{"formula": "BaCaSn", "sg": "Pnma", "case": "(001) surface, 14.3 Å film", "xc": "r²SCAN", "E_vac − E_CBM [eV]": 1.8}
{"formula": "GaAl2P3", "sg": "Cc", "xc": "WC", "remark": "doubtful", "electron effective mass m* [m_e]": 0.33}
{"formula": "Th3P4-type U3Sb4", "case": "Ta-on-U substitution, 1 out of 12", "xc": "GGA-PBEsol", "length of lattice vector a [Å]": 8.906, "average bond length at the dopant site (8 nearest neighbors) [Å]": 2.972, "change in cell volume per atom [%]": -1.487}
{"formula": "Ru3Cu8", "sg": "C2/m", "xc": "DFT-LDA", "density of electronic states g(E) within roughly 0.4 eV on either side of the Fermi level [states/eV per atom]": 0.990}
{"formula": "MgGe2I6", "sg": "C2/m", "case": "isolated sheet, 1L", "xc": "MS0", "remark": "doubtful: it includes the strain energy of another functional's geometry", "formation energy from the elements [eV/atom]": -0.7}
{"formula": "PaO2 (protactinium dioxide)", "sg": "Fm-3m", "case": "Zr-on-Pa substitution, 1 out of 8", "xc": "GGA-PBEsol", "ΔE_sub [eV]": 1.1}
{"formula": "AsSeCl", "sg": "P2_1/m", "xc": "rev-vdW-DF2", "harmonic average of the effective mass of holes over crystal directions [m_e]": 1.443, "modulus of rigidity (Hill average) [GPa]": 13.44, "Hill Young's modulus E_H [GPa]": 34.24, "Voigt-Reuss-Hill Poisson ratio ν_VRH": 0.274}
{"formula": "CdHg2Zn2Te5", "sg": "R3m", "case": "(010) slab, d_slab = 8.9 Å", "xc": "HSE", "average nearest-neighbor distance [Å]": 2.689, "slab thickness d between the centres of the outermost atoms [Å]": 7.559, "smallest interatomic separation [Å]": 2.605}
{"formula": "VRu3", "sg": "Pm-3m", "case": "(111) slab, d_slab = 10.8 Å", "xc": "rMS-RPBEl", "density of electronic states g(E) within roughly 0.2 eV on either side of the Fermi level [states/eV per atom]": 1.177}
{"formula": "SrScAs", "sg": "I4/mmm", "xc": "BEEF-vdW", "density of electronic states g(E) within roughly 0.2 eV on either side of the Fermi level [states/eV per atom]": 1.182}
{"formula": "Rb4AuI2Cl", "sg": "P2/m", "xc": "HSE", "length of lattice vector a [Å]": 8.792, "b lattice parameter [Å]": 5.060, "lattice constant c [Å]": 8.794}
{"formula": "WMo3S3Se5", "sg": "P1", "case": "neutral Se vacancy (site 1 of 5), 24-atom cell", "xc": "HSE06+D3", "average outward displacement of the defect's nearest neighbors [Å]": -0.048, "maximum host-atom displacement Δr_max [Å]": 0.060}
{"formula": "Ti3Ta2Nb2Ru7", "sg": "Pm", "case": "neutral Ta vacancy (site 1 of 2), 28-atom cell, from the pure elements", "xc": "TM", "remark": "doubtful: it includes the strain energy of another functional's geometry", "E_f [eV]": 2.6}
{"formula": "Sc3PtGa5", "sg": "P-62m", "case": "(10-10) slab, d_slab = 5.7 Å", "xc": "HSEsol", "density of electronic states g(E) within roughly 0.2 eV on either side of the Fermi level [states/eV per atom]": 0.727}
{"formula": "Ge4SSe3", "sg": "P2_1/m", "case": "isolated sheet, 3-layer", "xc": "rVV10", "average nearest-neighbor distance [Å]": 2.558, "out-of-plane distance between the outermost atoms [Å]": 13.86, "average interlayer spacing [Å]": 5.574}
{"formula": "Cu2ZnSnO4", "sg": "Pmm2", "case": "In-on-Cu substitution (site 1 of 2), 1 out of 8", "xc": "DFT-LDA", "remark": "doubtful: the cells may differ in a second way, such as a distortion that only some of them made, so their differences needn't come from the stated change", "density of electronic states g(E) within roughly 0.4 eV on either side of the Fermi level [states/eV per atom]": 0.388}